r²SCAN with HSE06 band edges run on TaSi2/Si(100) Schottky contact, with segregated Pt (remark: this method failed its lab check) finished: electron barrier = 0.60 eV, hole barrier = 0.52 eV
r²SCAN with HSE06 band edges run on TiS on GaN(000-1) (remark: this method failed its lab check) finished: electron barrier = 0.73 eV, hole barrier = 2.43 eV
r²SCAN+rVV10 with HSE06 band edges run on LaPO4(010) with a Rh(001) overlayer finished: electron barrier = 4.06 eV
r²SCAN with HSE06 band edges run on ScPd3/InAlAs2(001) Schottky contact (remark: this method failed its lab check) finished: electron barrier = 0.56 eV, hole barrier = 0.80 eV
r²SCAN with HSE06 band edges run on PtSi/Si(100) Schottky contact, with segregated Te (remark: this method failed its lab check) finished: electron barrier = 0.44 eV, hole barrier = 0.68 eV
r²SCAN with hybrid band edges run on GaN with an amorphous Ta0.9Nb0.1O2.5 overlayer (remark: a learned potential made the glass; this method failed a lab check: barrier for electrons) finished: electron barrier = 1.037 eV
r²SCAN with HSE06 band edges run on LaRu2/ZnO(0001) Schottky contact (remark: this method failed its lab check) finished: electron barrier = 0.39 eV, hole barrier = 2.11 eV
r²SCAN+rVV10 with HSE06 band edges run on I4/mmm WSi2(001) on R-3m BaTiF6(10-10) (remark: this method failed a lab check: a barrier's change between two metals on one substrate) finished: electron barrier = 0.56 eV, hole barrier = 6.08 eV
r²SCAN+rVV10 with HSE06 band edges run on Im-3m Ta(110) on R-3m Al4C3(0001) (remark: this method failed a lab check: a barrier's change between two metals on one substrate) finished: electron barrier = 0.80 eV, hole barrier = 1.35 eV
r²SCAN with HSE06 band edges run on PdSn4/AlGaN2(0001) Schottky contact (remark: this method failed its lab check) finished: electron barrier = 1.61 eV, hole barrier = 2.57 eV
r²SCAN with HSE06 band edges run on RuZn3/4H-SiC(0001) Schottky contact (remark: this method failed its lab check) finished: electron barrier = 1.86 eV, hole barrier = 1.28 eV
r²SCAN+rVV10 with HSE06 band edges run on P63/mmc Er(10-10) on I41/amd TiO2(112) (remark: this method failed a lab check: a barrier's change between two metals on one substrate; 4f levels left out) finished: electron barrier = 0.15 eV, hole barrier = 3.45 eV